First-principles data

compound & system & functional & remark & result \\
\hline
gas-phase reaction Sc(N(CH3)2)3 → Sc(N(CH3)2)2 + N(CH3)2 & - & a collision-limit estimate on CCSD(T)//PBE0-D3(BJ) with Lindemann falloff & not checked against measurements & log₁₀ k_ub (s⁻¹), upper bound at T = 300 °C and p(N2) = 100 Pa -14.3 \\
amorphous Al2O3 with 7.2 OH per nm² & reaction O-H* + Hf(NMe2)4 → O-Hf(NMe2)3* + HNMe2 (Hf(NMe2)4 = tetrakis(dimethylamido)hafnium) at a full inhibitor layer of ethanol (bound by EtOH + OH* → C2H5O* + H2O; 5.4 per nm²), 1.11 nm² cell & r²SCAN+rVV10 & not checked against measurements; a surface atom is drawn up, over an unknown barrier; from a constrained structure, not a true saddle; one patch of a glass that a learned potential made; the slab has a lower form; the top may be a constrained point on the way into the layer & E_TS − E(separated reactants) 0.53 eV \\
(0001) face of beta-Si3N4 carrying 6.0 NH2 sites and 6.0 NH sites per nm² & band of the rock of NH2 bonded to Si (the lower in wavenumber of 2 such; one mode per cell) at the reacting site after the step N-MoF5* + NH3 → N-MoF4(NH2)* + HF (earlier: MoF6 binds at N-H and loses F as HF; one surface proton had also moved), 1.5 nm² cell & r²SCAN+rVV10 & not checked against measurements; the product may have lower forms; less sure, as it couples to atoms that were held & IR intensity per cell with the field normal to the surface 0.0 km/mol \\
slab model of the tetragonal HfO2 (112) surface (P42/nmc, free-standing, 8 cation layers) & indexed on a 3.6 × 3.6 × 5.2 Å cell, with 3 × (O added as a peroxide) on each face per 36 Å² cell & PBEsol on r²SCAN+rVV10 geometries & not checked against measurements; it may have no barrier to the lower form; only metastable & surface energy (mean of both faces, relative to the crystal and free O2 at 0 K) 1.96 J/m^2; total energy referenced to the bulk monoclinic (P21/c) crystal and isolated O2 molecules at T = 0 K 692.1 meV per cation; energy of the peroxide-bearing film minus that of the bare film and the O2 consumed, per added O 0.197 eV; absolute value of the vacuum-level discontinuity across the film 0.00 eV \\